Relaxed structures from a DFT study of Hf on Si's site near the interface of HfO2 on Si(001)

They can include metastable forms and reference structures, such as a clean host or a free molecule. Learned potentials proposed many of the starting structures, and made any amorphous part.

A periodic cell (H4Hf40O90Si103, charge +2), relaxed in r2SCAN:
237
Lattice="10.8885 0 0 0 10.8885 0 -0.3885 -0.5417 31.6355" pbc="T T T"
O 1.327 9.387 0.167
O 1.162 4.164 0.297
Si 7.638 8.425 0.392
Si 0.147 10.506 0.386
Si 5.358 10.747 0.422
Si 2.384 3.099 0.542
Si 10.835 5.209 0.63
Si 7.43 3.217 0.723
Si 5.813 5.008 0.712
Si 2.387 8.245 0.667
Si 1.212 1.342 1.679
Si 9.319 9.527 1.705
Si 6.518 1.383 1.829
Si 3.947 4.141 1.928
Si 9.279 4.051 1.922
Si 1.105 6.78 1.931
Si 6.69 6.822 1.888
Si 3.916 9.532 1.86
Si 8.001 0.052 3.096
Si 2.534 0.038 3.163
Si 10.699 2.634 3.151
Si 2.525 5.475 3.25
Si 5.269 8.153 3.201
Si 10.619 8.187 3.186
Si 5.195 2.687 3.268
Si 8.035 5.494 3.29
Si 1.143 4.045 4.547
Si 1.139 9.556 4.511
Si 6.654 9.569 4.47
Si 3.848 1.347 4.61
Si 9.337 1.355 4.567
Si 6.608 4.082 4.554
Si 3.869 6.832 4.565
Si 9.373 6.835 4.632
Si 5.293 -0.008 5.88
Si 10.681 -0.008 5.927
Si 2.499 2.723 5.947
Si 5.195 5.417 5.88
Si 2.498 8.178 5.893
Si 7.992 8.249 5.877
Si 7.961 2.749 5.957
Si 10.702 5.45 5.98
Si 6.627 6.804 7.07
Si 3.869 9.562 7.203
Si 6.637 1.315 7.29
Si 1.133 1.371 7.283
Si 3.904 4.047 7.303
Si 9.319 4.103 7.335
Si 1.224 6.784 7.312
Si 9.364 9.502 7.312
Si 2.534 0.001 8.626
Si 5.242 2.634 8.645
Si 5.215 8.189 8.582
Si 8.015 -0.031 8.667
Si 10.678 2.748 8.7
Si 2.572 5.402 8.678
Si 10.76 8.158 8.661
Hf 7.026 6.417 9.571
Si 6.744 3.897 9.9
Si 3.905 1.277 10.014
Si 9.393 1.313 10.035
Si 3.972 6.743 10.025
Si 9.549 6.687 10.004
Si 1.27 9.483 9.989
Si 6.642 9.471 10.016
Si 1.224 4.031 10.059
Si -0.064 -0.026 11.338
Si 5.25 -0.076 11.393
Si 2.575 2.634 11.4
Si 8.059 2.686 11.389
Si 5.331 5.309 11.412
Si 2.618 8.131 11.376
Si 8.038 8.103 11.43
Si -0.081 5.382 11.473
Si 6.622 1.366 12.646
Si 9.457 9.496 12.633
Si 1.234 1.297 12.818
Si 3.956 3.959 12.764
Si 9.404 4.028 12.806
Si 1.325 6.745 12.759
Si 6.677 6.686 12.825
Si 3.921 9.455 12.807
Si 8.024 0.002 13.84
Si -0.134 8.105 13.992
Si 2.705 5.388 14.127
Si 2.582 -0.062 14.213
Si 5.329 2.646 14.156
Si -0.093 2.694 14.182
Si 8.046 5.327 14.233
Si 5.255 8.054 14.151
Si 6.722 9.546 15.169
Si 9.28 1.288 15.32
Si 9.508 6.736 15.434
Si 1.347 4.058 15.518
Si 1.165 9.393 15.461
Si 4 1.272 15.575
Si 6.635 3.989 15.63
Si 3.977 6.691 15.658
Si 8.143 8.302 16.468
Si 10.359 10.568 16.582
Si 0.38 5.83 16.733
Si 2.03 7.584 16.674
Si 5.58 -0.052 16.762
Si 7.723 2.256 16.812
Si 2.935 2.925 16.897
Si 5.175 5.17 17.125
O 9.213 9.448 17.199
O 6.674 1.066 17.318
O 6.991 7.606 17.329
O 4.048 3.992 17.541
O 10.603 0.405 18.028
H 8.424 2.796 18
O 5.014 9.857 17.95
H 2.227 8.003 18.077
O 0.02 5.376 18.229
O 2.353 2.272 18.262
O 5.75 5.723 18.544
Hf 5.99 7.971 19.06
Hf 9.247 10.212 19.325
O 7.737 8.959 19.393
Hf 1.017 1.377 19.485
O 1.684 10.265 19.536
O 3.923 7.858 19.574
Hf 3.687 9.974 19.716
O 10.592 2.816 19.784
O 8.595 6.124 19.835
O 8.104 0.883 19.876
O 4.361 1.03 19.923
O 6.004 2.993 20.019
Hf 10.129 4.834 19.985
Hf 3.981 3.138 20.255
O 10.135 8.716 20.301
O 2.507 4.521 20.491
Hf 6.853 4.924 20.463
O 5.509 9.683 20.609
O 8.529 3.755 20.678
O 10.503 0.354 20.789
Hf 6.272 0.845 20.778
O 6.54 7.1 20.755
O 2.119 1.943 21.077
O 4.838 5.028 21.07
Hf 3.35 6.585 21.145
Hf 8.409 7.828 21.174
Hf 9.223 1.983 21.397
O 0.371 5.262 21.544
Hf 0.874 9.552 21.484
O 1.54 7.623 21.582
O 2.967 10.046 21.635
O 7.642 9.89 21.872
O 7.314 1.916 22.181
O 4.097 2.836 22.267
Hf 1.673 3.792 22.295
O 4.435 7.645 22.327
O 9.155 6.328 22.407
O 6.923 4.92 22.506
O 5.258 0.422 22.642
O -0.204 2.807 22.559
Hf 3.214 0.837 22.763
O 10.196 8.719 22.843
Hf 5.714 9.084 22.757
O 3.054 5.408 22.938
Hf 0.176 6.75 23.004
Hf 5.043 4.506 23.244
O 7.44 7.955 23.24
O 1.089 -0.267 23.265
O 9.243 0.758 23.386
O 2.057 2.24 23.686
Hf 8.637 9.748 23.714
Hf 7.854 6.002 24.017
Hf 0.226 1.46 24.095
Hf 6.79 1.475 24.092
O 0.876 5.023 24.058
O 1.647 7.71 24.349
O 6.047 3.252 24.435
O 6.697 10.34 24.441
O 3.308 -0.283 24.498
O 5.739 5.987 24.511
O 4.984 8.577 24.75
O 9.945 6.647 24.835
Hf 2.632 5.972 24.95
O 3.683 4.216 25.091
O 8.56 4.414 25.202
Hf 1.668 9.556 25.272
O 0.262 2.845 25.544
O 5.117 1.328 25.555
O 8.898 9.608 25.7
O 0.739 0.381 25.802
O 8.014 1.502 25.752
Hf 10.524 4.786 25.762
O 7.66 7.035 25.843
Hf 4.804 10.264 25.886
Hf 5.681 7.242 26.097
Hf 4.379 2.971 26.416
O 1.417 5.634 26.541
O 3.665 6.818 26.49
Hf 9.418 7.759 26.569
Hf 7.787 3.289 26.817
O 0.37 8.682 26.754
O 3.075 9.464 26.788
O 5.922 4.188 26.901
O 6.25 9.196 27.045
Hf 8.024 -0.133 27.291
O 2.51 2.687 27.349
O 9.764 3.364 27.35
Hf 0.482 1.815 27.364
O 9.9 5.975 27.502
O 4.498 0.335 27.918
O 9.829 0.481 27.865
O 7.087 1.701 27.985
Hf 2.31 6.656 28.105
O 6.124 6.733 28.116
O 8.9 8.884 28.215
O 1.44 0.21 28.558
O 7.819 4.321 28.731
O 3.663 5.296 28.685
Hf -0.062 9.71 28.687
O 4.73 2.956 28.786
Hf 3.135 9.922 28.789
Hf 5.852 4.89 28.872
Hf 10.072 4.61 29.005
O 1.664 8.455 29.016
O 0.525 2.97 29.093
O 6.956 -0.431 29.186
Hf 2.5 3.626 29.153
O 1.186 5.363 29.187
Hf 6.408 8.489 29.152
Hf 5.641 1.166 29.255
O 4.438 8.497 29.285
O 7.512 7.398 30.516
O 10.19 10.255 30.513
O 4.44 0.017 30.66
O 2.763 2.452 30.759
O 5.347 4.9 30.801
H 7.278 2.336 30.89
O 9.73 5.115 30.902
H 2.656 7.019 31.158
O 6.099 9.061 31.632

A periodic cell (H4Hf40O90Si103, charge +1, net moment 1 μB), relaxed in r2SCAN:
237
Lattice="10.8885 0 0 0 10.8885 0 -0.3885 -0.5417 31.6355" pbc="T T T"
O 1.374 9.331 0.158
O 1.219 4.117 0.277
Si 7.66 8.343 0.358
Si 0.191 10.446 0.385
Si 5.399 10.692 0.425
Si 2.435 3.042 0.519
Si 0.015 5.167 0.645
Si 7.495 3.134 0.724
Si 5.876 4.93 0.707
Si 2.437 8.198 0.673
Si 1.267 1.282 1.66
Si 9.362 9.42 1.663
Si 6.578 1.299 1.844
Si 9.336 4.001 1.914
Si 4.021 4.062 1.898
Si 6.724 6.76 1.885
Si 3.969 9.473 1.878
Si 1.195 6.72 1.958
Si 10.755 2.572 3.122
Si 8.036 10.781 3.083
Si 2.58 -0.012 3.164
Si 2.672 5.426 3.24
Si 5.317 8.088 3.229
Si 10.669 8.123 3.181
Si 5.247 2.621 3.268
Si 8.083 5.439 3.284
Si 9.39 1.215 4.474
Si 1.273 3.982 4.459
Si 1.196 9.489 4.51
Si 3.909 1.276 4.619
Si 6.641 4.04 4.552
Si 3.982 6.758 4.646
Si 9.408 6.792 4.63
Si 6.712 9.443 4.551
Si 7.976 2.568 5.805
Si -0.013 5.431 5.83
Si 5.319 -0.091 5.91
Si 10.718 -0.075 5.912
Si 2.558 2.677 5.932
Si 2.565 8.14 5.911
Si 5.356 5.393 6.008
Si 8.004 8.074 6.003
Si 9.605 3.809 6.885
Si 1.206 1.291 7.254
Si 6.644 1.29 7.292
Si 3.914 4.04 7.3
Si 1.242 6.77 7.312
Si 3.973 9.436 7.281
Si 9.363 9.481 7.307
Si 6.83 6.588 7.453
Si 2.583 -0.061 8.612
Si 5.216 2.62 8.643
Si 10.737 2.683 8.635
Si 5.342 8.046 8.643
Si 7.997 -0.05 8.674
Si 2.581 5.415 8.688
Si 10.76 8.167 8.656
Hf 8.495 4.931 8.927
Si 3.846 1.304 10.018
Si 9.337 1.369 9.998
Si 1.165 4.08 10.029
Si 6.393 4.075 10.032
Si 3.927 6.799 10.048
Si 1.222 9.535 9.994
Si 6.587 9.493 10.024
Si 9.426 6.974 10.154
Si 10.742 0.022 11.34
Si 7.996 2.814 11.312
Si 5.214 -0.023 11.38
Si 2.511 2.691 11.401
Si 10.722 5.464 11.433
Si 2.558 8.182 11.372
Si 7.904 8.167 11.445
Si 5.21 5.443 11.474
Si 6.566 1.464 12.608
Si 9.341 9.558 12.63
Si 1.171 1.343 12.808
Si 3.869 4.048 12.778
Si 9.348 4.097 12.794
Si 1.255 6.807 12.755
Si 6.604 6.751 12.847
Si 3.876 9.507 12.804
Si 7.975 0.116 13.835
Si 10.675 8.177 13.971
Si 5.254 2.718 14.137
Si 2.529 -0.01 14.202
Si -0.149 2.756 14.179
Si 2.616 5.443 14.151
Si 7.982 5.391 14.227
Si 5.202 8.114 14.174
Si 6.666 9.641 15.156
Si 9.221 1.372 15.339
Si 9.452 6.796 15.424
Si 1.106 9.443 15.444
Si 1.273 4.117 15.546
Si 3.949 1.327 15.568
Si 6.572 4.046 15.616
Si 3.906 6.758 15.674
Si 8.088 8.375 16.439
Si 10.309 -0.26 16.569
Si 0.314 5.895 16.747
Si 1.962 7.648 16.689
Si 5.533 0.012 16.765
Si 7.655 2.331 16.825
Si 2.89 2.983 16.901
Si 5.125 5.228 17.119
O 9.161 9.51 17.196
O 6.611 1.139 17.343
O 6.941 7.679 17.311
O 4.008 4.044 17.563
O 10.575 0.441 18.029
H 8.337 2.889 18.018
O 4.98 9.909 17.959
H 2.138 8.084 18.091
O 2.339 2.324 18.285
O -0.032 5.442 18.252
O 5.728 5.769 18.539
Hf 5.965 8.008 19.051
Hf 9.22 10.237 19.319
O 7.716 8.979 19.398
Hf 0.986 1.406 19.475
O 1.659 10.3 19.539
O 3.899 7.893 19.574
Hf 3.662 10.004 19.708
O 10.564 2.847 19.787
O 8.559 6.149 19.841
O 8.075 0.905 19.881
O 4.32 1.064 19.933
O 5.969 3.017 20.023
Hf 10.099 4.864 19.992
Hf 3.937 3.171 20.22
O 10.111 8.744 20.301
O 2.476 4.557 20.486
Hf 6.823 4.957 20.452
O 5.487 9.725 20.609
O 8.495 3.778 20.673
O 10.477 0.381 20.789
Hf 6.237 0.898 20.772
O 6.51 7.136 20.757
O 2.081 1.972 21.075
O 4.81 5.06 21.056
Hf 3.328 6.617 21.138
Hf 8.383 7.852 21.175
Hf 9.2 2.01 21.393
Hf 0.851 9.579 21.479
O 0.35 5.281 21.552
O 1.516 7.648 21.577
O 2.942 10.071 21.634
O 7.63 9.893 21.876
O 7.297 1.942 22.184
O 4.05 2.876 22.245
Hf 1.658 3.812 22.292
O 4.41 7.674 22.326
O 9.139 6.346 22.408
O 6.898 4.94 22.498
O 5.24 0.46 22.641
O -0.229 2.829 22.563
Hf 3.196 0.866 22.749
Hf 5.701 9.108 22.746
O 10.181 8.737 22.847
O 3.034 5.438 22.933
Hf 0.161 6.77 23.003
Hf 5.015 4.53 23.227
O 7.421 7.965 23.247
O 1.069 -0.247 23.267
O 9.216 0.777 23.396
O 2.038 2.259 23.685
Hf 8.621 9.76 23.717
Hf 7.84 6.009 24.016
Hf 0.206 1.481 24.092
Hf 6.786 1.49 24.098
O 0.866 5.043 24.062
O 1.637 7.733 24.345
O 5.981 3.248 24.413
O 6.679 10.356 24.427
O 3.302 -0.25 24.496
O 5.73 5.996 24.51
O 4.971 8.591 24.747
O 9.936 6.658 24.837
Hf 2.62 5.997 24.949
O 3.667 4.246 25.086
O 8.552 4.419 25.211
Hf 1.66 9.58 25.263
O 0.255 2.862 25.543
O 5.137 1.331 25.591
O 8.873 9.618 25.705
O 0.728 0.401 25.798
O 8.003 1.515 25.764
Hf 10.521 4.804 25.767
O 7.655 7.042 25.842
Hf 4.792 10.272 25.89
Hf 5.678 7.256 26.091
Hf 4.397 2.998 26.395
O 1.416 5.658 26.548
O 3.667 6.831 26.49
Hf 9.411 7.77 26.57
O 0.354 8.707 26.735
Hf 7.81 3.289 26.847
O 3.063 9.481 26.784
O 5.952 4.192 26.893
O 6.238 9.199 27.046
Hf 8.021 -0.13 27.309
O 2.52 2.696 27.335
Hf 0.491 1.828 27.361
O 9.786 3.383 27.361
O 9.901 5.992 27.512
O 4.503 0.321 27.938
O 9.83 0.496 27.868
O 7.107 1.703 28.018
Hf 2.338 6.663 28.117
O 6.122 6.733 28.104
O 8.9 8.896 28.215
O 1.446 0.217 28.55
O 7.838 4.326 28.745
O 3.687 5.293 28.688
Hf -0.057 9.716 28.674
O 4.743 2.953 28.756
Hf 3.132 9.923 28.795
Hf 5.87 4.89 28.872
Hf 10.101 4.625 29.019
O 1.656 8.456 28.999
O 0.545 2.974 29.095
Hf 2.523 3.617 29.146
O 6.949 -0.442 29.188
O 1.211 5.364 29.186
Hf 6.386 8.479 29.162
Hf 5.642 1.164 29.27
O 4.408 8.459 29.259
O 7.498 7.323 30.47
O 10.23 10.214 30.514
O 4.464 -0.026 30.668
O 2.802 2.407 30.724
O 5.39 4.835 30.797
H 7.333 2.247 30.889
O 9.795 5.109 30.926
H 2.704 6.979 31.156
O 6.126 8.999 31.587

A periodic cell (H4Hf40O90Si103, charge -1, net moment 1 μB), relaxed in r2SCAN:
237
Lattice="10.8885 0 0 0 10.8885 0 -0.3885 -0.5417 31.6355" pbc="T T T"
O 1.31 9.392 0.144
O 1.158 4.174 0.261
Si 7.618 8.416 0.39
Si 0.136 10.518 0.399
Si 5.326 10.729 0.418
Si 2.374 3.104 0.551
Si 10.827 5.21 0.64
Si 7.405 3.229 0.719
Si 5.789 5.019 0.719
Si 2.361 8.252 0.679
Si 1.201 1.349 1.693
Si 9.297 9.533 1.698
Si 6.495 1.384 1.808
Si 3.933 4.149 1.933
Si 9.269 4.052 1.927
Si 1.085 6.785 1.94
Si 6.673 6.827 1.894
Si 3.896 9.528 1.878
Si 7.987 0.071 3.087
Si 2.523 0.044 3.181
Si 10.687 2.636 3.168
Si 5.258 8.154 3.221
Si 10.598 8.19 3.198
Si 5.186 2.689 3.275
Si 2.503 5.475 3.256
Si 8.022 5.501 3.301
Si 1.127 9.556 4.53
Si 6.646 9.596 4.469
Si 3.843 1.349 4.632
Si 9.306 1.368 4.585
Si 1.124 4.064 4.567
Si 6.607 4.075 4.575
Si 3.845 6.827 4.577
Si 9.369 6.832 4.655
Si 5.273 -0.016 5.908
Si 10.668 0.003 5.934
Si 5.177 5.414 5.879
Si 2.499 8.192 5.917
Si 7.989 8.276 5.859
Si 2.483 2.726 5.956
Si 7.997 2.787 5.99
Si 10.667 5.414 6.006
Si 6.509 6.937 7.018
Si 6.635 1.333 7.281
Si 1.099 1.397 7.312
Si 3.882 4.058 7.32
Si 1.205 6.78 7.301
Si 3.872 9.546 7.272
Si 9.344 9.519 7.328
Si 9.174 4.262 7.473
Si 2.506 0.016 8.612
Si 5.199 2.599 8.639
Si -0.104 8.185 8.649
Si 5.244 8.15 8.602
Si 7.984 -0.016 8.68
Si 10.628 2.792 8.658
Si 2.553 5.423 8.692
Hf 7.589 5.898 9.073
Si 3.867 1.267 10.017
Si 9.381 1.337 10.024
Si 6.584 3.805 10.044
Si 1.206 4.022 10.05
Si 3.973 6.75 10.026
Si 1.259 9.514 9.994
Si 6.624 9.459 10.006
Si 9.692 6.777 10.134
Si -0.109 -0.029 11.329
Si 7.989 8.025 11.312
Si 5.249 -0.066 11.367
Si 2.563 2.644 11.394
Si 8.055 2.663 11.417
Si 5.329 5.333 11.36
Si 2.602 8.127 11.357
Si -0.02 5.364 11.52
Si 9.386 9.439 12.561
Si 6.604 1.354 12.667
Si 3.964 3.99 12.736
Si 1.215 1.294 12.797
Si 9.402 4.032 12.815
Si 1.357 6.743 12.798
Si 6.664 6.674 12.782
Si 3.916 9.457 12.789
Si 8.017 -0.031 13.803
Si -0.155 8.11 13.937
Si 5.302 2.649 14.135
Si 2.725 5.373 14.136
Si 5.26 8.035 14.119
Si 2.569 -0.058 14.185
Si -0.093 2.689 14.179
Si 8.028 5.34 14.205
Si 6.71 9.539 15.155
Si 9.259 1.272 15.284
Si 9.51 6.741 15.398
Si 1.141 9.395 15.419
Si 1.348 4.062 15.528
Si 3.984 1.27 15.572
Si 6.623 3.987 15.603
Si 3.984 6.693 15.659
Si 8.15 8.304 16.431
Si 10.353 10.574 16.546
Si 2.022 7.594 16.636
Si 5.58 -0.053 16.739
Si 0.375 5.847 16.705
Si 7.709 2.247 16.765
Si 2.946 2.938 16.899
Si 5.186 5.172 17.112
O 9.209 9.457 17.204
O 6.665 1.065 17.327
O 7.038 7.604 17.354
O 4.069 3.989 17.595
O 10.609 0.412 18.012
H 8.418 2.788 17.953
H 2.199 8.042 18.038
O 5.032 9.858 17.968
O 0.002 5.413 18.223
O 2.386 2.316 18.312
O 5.772 5.725 18.547
Hf 5.992 7.985 19.018
Hf 9.238 10.223 19.291
Hf 1.002 1.386 19.449
O 7.718 8.988 19.412
O 1.684 10.285 19.543
O 3.923 7.873 19.578
Hf 3.689 9.984 19.697
O 10.588 2.833 19.781
O 8.095 0.891 19.879
O 4.337 1.049 19.93
O 8.594 6.152 19.855
O 5.976 3.003 20.035
Hf 10.128 4.856 19.955
Hf 3.941 3.158 20.177
O 10.118 8.742 20.301
Hf 6.834 4.953 20.432
O 2.483 4.551 20.479
O 8.51 3.771 20.637
O 5.489 9.721 20.632
O 6.525 7.125 20.742
O 10.494 0.373 20.776
Hf 6.256 0.889 20.768
O 4.818 5.057 21.046
O 2.088 1.959 21.067
Hf 3.345 6.612 21.132
Hf 8.387 7.848 21.167
Hf 9.217 2.008 21.368
O 0.35 5.278 21.54
Hf 0.866 9.58 21.472
O 1.526 7.645 21.577
O 2.96 10.066 21.634
O 7.618 9.911 21.893
O 7.32 1.941 22.175
O 4.045 2.883 22.229
Hf 1.671 3.807 22.275
O 4.426 7.662 22.33
O 9.143 6.354 22.422
O 6.904 4.952 22.488
O 5.25 0.48 22.644
O -0.218 2.825 22.553
Hf 3.204 0.874 22.732
O 10.186 8.741 22.85
Hf 5.698 9.117 22.751
O 3.038 5.431 22.932
Hf 0.166 6.768 22.997
Hf 5.023 4.528 23.212
O 7.416 7.969 23.242
O 1.076 -0.244 23.259
O 9.228 0.773 23.399
O 2.045 2.261 23.68
Hf 8.623 9.761 23.713
Hf 7.835 6.017 24.013
Hf 0.214 1.484 24.085
Hf 6.788 1.493 24.084
O 0.865 5.046 24.059
O 1.644 7.733 24.344
O 6.011 3.258 24.387
O 6.673 10.361 24.437
O 3.306 -0.247 24.486
O 5.725 5.998 24.512
O 9.94 6.665 24.84
O 4.967 8.597 24.755
Hf 2.622 5.992 24.948
O 3.668 4.237 25.095
O 8.546 4.43 25.211
Hf 1.663 9.583 25.263
O 0.251 2.868 25.539
O 5.123 1.353 25.584
O 8.863 9.624 25.705
O 0.731 0.408 25.794
O 7.994 1.519 25.762
Hf 10.516 4.812 25.766
O 7.652 7.054 25.839
Hf 4.787 10.287 25.89
Hf 5.676 7.263 26.096
Hf 4.369 2.994 26.423
O 1.413 5.666 26.547
O 3.66 6.841 26.487
Hf 9.414 7.783 26.57
O 0.352 8.716 26.726
Hf 7.789 3.295 26.838
O 3.056 9.501 26.783
O 5.927 4.19 26.896
O 6.23 9.209 27.051
Hf 8.007 -0.13 27.308
Hf 0.474 1.834 27.359
O 2.502 2.7 27.353
O 9.767 3.388 27.351
O 9.892 6 27.507
O 4.495 0.34 27.935
O 9.817 0.504 27.86
O 7.089 1.706 28.012
Hf 2.334 6.682 28.119
O 6.119 6.74 28.113
O 8.902 8.908 28.216
O 1.431 0.233 28.55
O 7.819 4.332 28.732
O 3.669 5.293 28.669
Hf -0.074 9.735 28.702
O 4.73 2.959 28.781
Hf 3.122 9.946 28.81
Hf 5.851 4.898 28.883
Hf 10.082 4.634 29.016
O 1.635 8.478 28.999
O 0.521 2.986 29.089
O 6.933 -0.437 29.193
Hf 2.493 3.634 29.166
O 1.194 5.383 29.183
O 4.364 8.439 29.225
Hf 6.351 8.488 29.184
Hf 5.636 1.175 29.283
O 7.483 7.389 30.499
O 10.192 10.282 30.513
O 4.394 -0.033 30.623
O 2.754 2.45 30.753
O 5.336 4.912 30.793
H 7.223 2.36 30.868
O 9.733 5.127 30.898
H 2.63 7.035 31.158
O 6.053 9.036 31.568

A periodic cell (H4Hf40O90Si103, charge -1, net moment 1 μB), relaxed in r2SCAN:
237
Lattice="10.8885 0 0 0 10.8885 0 -0.3885 -0.5417 31.6355" pbc="T T T"
O 1.345 9.351 0.132
O 1.195 4.133 0.251
Si 7.631 8.351 0.361
Si 0.165 10.47 0.391
Si 5.351 10.687 0.413
Si 2.409 3.057 0.527
Si 10.871 5.171 0.641
Si 7.453 3.176 0.702
Si 5.836 4.964 0.705
Si 2.393 8.213 0.674
Si 1.238 1.3 1.673
Si 9.328 9.442 1.654
Si 6.538 1.332 1.798
Si 9.308 4.007 1.915
Si 3.988 4.092 1.899
Si 1.133 6.738 1.943
Si 6.693 6.779 1.891
Si 3.928 9.484 1.879
Si 8.015 -0.039 3.037
Si 10.728 2.584 3.142
Si 2.552 0.003 3.175
Si 2.593 5.433 3.219
Si 5.282 8.108 3.23
Si 10.622 8.133 3.19
Si 5.225 2.643 3.262
Si 8.054 5.455 3.285
Si 9.349 1.241 4.497
Si 1.224 4.011 4.493
Si 1.155 9.505 4.518
Si 6.677 9.537 4.486
Si 3.88 1.307 4.622
Si 6.635 4.047 4.563
Si 3.886 6.78 4.6
Si 9.379 6.786 4.653
Si 8.001 2.614 5.849
Si 5.294 -0.055 5.911
Si 10.698 -0.056 5.925
Si 2.529 2.689 5.947
Si 5.24 5.394 5.918
Si 10.796 5.385 5.889
Si 2.515 8.149 5.922
Si 7.988 8.197 5.903
Si 9.488 3.888 7.113
Si 6.509 6.917 7.163
Si 1.181 1.306 7.293
Si 6.64 1.31 7.29
Si 3.902 4.041 7.32
Si 1.201 6.757 7.317
Si 3.891 9.509 7.276
Si 9.352 9.49 7.324
Si 2.553 -0.029 8.624
Hf 8.083 5.464 8.575
Si 7.993 -0.034 8.677
Si 5.251 2.645 8.668
Si 10.742 2.667 8.655
Si 2.564 5.411 8.691
Si 10.737 8.14 8.684
Si 5.224 8.162 8.653
Si 3.878 1.297 10.019
Si 9.36 1.343 10.021
Si 1.19 4.042 10.045
Si 3.935 6.769 10.05
Si 1.23 9.51 9.997
Si 6.608 9.489 10.029
Si 6.561 4.007 10.063
Si 9.501 6.857 10.216
Si -0.132 -0.011 11.341
Si 5.238 -0.039 11.387
Si 2.55 2.672 11.401
Si 8.022 2.732 11.366
Si 5.276 5.394 11.416
Si 2.568 8.144 11.376
Si 7.946 8.123 11.408
Si -0.094 5.402 11.476
Si 9.354 9.522 12.626
Si 6.592 1.416 12.652
Si 1.197 1.319 12.8
Si 3.922 4.032 12.763
Si 9.374 4.056 12.806
Si 6.628 6.721 12.821
Si 1.294 6.761 12.785
Si 3.891 9.483 12.798
Si 7.997 0.061 13.845
Si 10.696 8.144 13.957
Si 5.275 2.691 14.141
Si 2.547 -0.033 14.196
Si -0.118 2.725 14.181
Si 2.672 5.409 14.151
Si 8.005 5.367 14.213
Si 5.227 8.08 14.153
Si 6.689 9.593 15.164
Si 9.244 1.336 15.332
Si 9.48 6.765 15.415
Si 1.122 9.417 15.433
Si 1.315 4.09 15.545
Si 3.967 1.3 15.577
Si 6.599 4.02 15.614
Si 3.944 6.727 15.675
Si 8.123 8.338 16.433
Si 10.332 10.601 16.556
Si 0.344 5.87 16.727
Si 1.989 7.621 16.667
Si 5.562 -0.017 16.756
Si 7.681 2.299 16.808
Si 2.924 2.964 16.906
Si 5.159 5.201 17.119
O 9.185 9.485 17.21
O 6.998 7.639 17.341
O 6.638 1.107 17.351
O 4.047 4.014 17.606
O 10.596 0.423 18.027
H 8.361 2.853 18.006
O 5.014 9.885 17.976
H 2.158 8.06 18.071
O -0.015 5.431 18.244
O 2.373 2.332 18.318
O 5.756 5.749 18.551
Hf 5.981 7.999 19.028
Hf 9.228 10.231 19.303
O 7.715 8.986 19.412
Hf 0.992 1.396 19.457
O 1.675 10.296 19.546
O 3.913 7.887 19.581
Hf 3.68 9.996 19.701
O 10.574 2.841 19.787
O 8.084 0.899 19.886
O 4.322 1.061 19.937
O 8.576 6.154 19.853
O 5.967 3.011 20.035
Hf 10.114 4.862 19.972
Hf 3.929 3.17 20.175
O 10.115 8.746 20.304
Hf 6.826 4.961 20.437
O 2.477 4.561 20.48
O 5.487 9.734 20.63
O 8.499 3.776 20.653
O 10.486 0.379 20.785
Hf 6.243 0.908 20.77
O 6.517 7.135 20.752
O 4.812 5.065 21.046
O 2.078 1.968 21.072
Hf 3.338 6.62 21.133
Hf 8.383 7.853 21.172
Hf 9.209 2.013 21.378
O 0.35 5.281 21.547
Hf 0.86 9.584 21.475
O 1.52 7.649 21.575
O 2.953 10.07 21.637
O 7.629 9.899 21.888
O 7.311 1.946 22.185
O 4.035 2.892 22.226
Hf 1.669 3.811 22.281
O 4.419 7.671 22.331
O 9.142 6.352 22.418
O 6.899 4.946 22.492
O 5.246 0.483 22.645
O -0.223 2.831 22.559
Hf 3.202 0.877 22.733
Hf 5.702 9.117 22.746
O 3.035 5.441 22.931
O 10.187 8.74 22.853
Hf 0.165 6.77 22.999
Hf 5.013 4.533 23.211
O 7.418 7.966 23.247
O 1.072 -0.241 23.262
O 9.224 0.776 23.4
O 2.044 2.263 23.684
Hf 8.624 9.762 23.715
Hf 7.839 6.011 24.014
Hf 0.212 1.487 24.086
Hf 6.788 1.491 24.094
O 0.869 5.048 24.063
O 1.644 7.738 24.341
O 5.97 3.244 24.395
O 6.678 10.36 24.424
O 3.306 -0.238 24.489
O 5.73 5.995 24.51
O 9.941 6.662 24.84
O 4.969 8.598 24.75
Hf 2.622 6.002 24.95
O 3.666 4.249 25.089
O 8.552 4.423 25.215
Hf 1.662 9.587 25.26
O 0.257 2.869 25.539
O 5.143 1.336 25.605
O 8.86 9.621 25.707
O 0.73 0.41 25.793
O 7.999 1.518 25.766
Hf 10.525 4.814 25.77
O 7.659 7.048 25.838
Hf 4.782 10.278 25.896
Hf 5.683 7.263 26.09
Hf 4.394 3.002 26.399
O 3.671 6.843 26.485
O 1.421 5.674 26.552
Hf 9.417 7.779 26.57
O 0.35 8.721 26.718
O 3.053 9.5 26.783
Hf 7.812 3.287 26.853
O 5.954 4.186 26.89
O 6.23 9.201 27.049
Hf 8.014 -0.137 27.316
O 2.522 2.696 27.339
Hf 0.489 1.832 27.358
O 9.788 3.389 27.358
O 9.901 6 27.511
O 4.502 0.32 27.945
O 9.825 0.505 27.861
O 7.104 1.696 28.025
Hf 2.364 6.682 28.127
O 6.127 6.732 28.1
O 8.908 8.905 28.215
O 1.441 0.228 28.546
O 7.839 4.324 28.739
O 3.695 5.284 28.665
Hf -0.065 9.729 28.689
O 4.748 2.949 28.764
Hf 3.125 9.939 28.817
Hf 5.873 4.892 28.879
Hf 10.113 4.633 29.02
O 1.636 8.471 28.993
O 0.547 2.982 29.087
O 6.935 -0.453 29.193
Hf 2.523 3.621 29.153
O 1.221 5.377 29.183
O 4.349 8.403 29.204
Hf 6.34 8.472 29.179
Hf 5.644 1.164 29.285
O 7.467 7.327 30.464
O 10.216 10.249 30.51
O 4.408 -0.072 30.622
O 2.785 2.412 30.725
O 5.362 4.875 30.787
H 7.275 2.303 30.854
O 9.771 5.108 30.907
H 2.663 6.995 31.155
O 6.071 8.988 31.547
